orthorhombic MoPt2W (Pmm2, orthorhombic) / PBEsol / bulk resistivity at room temperature: 20.1 μΩ·cm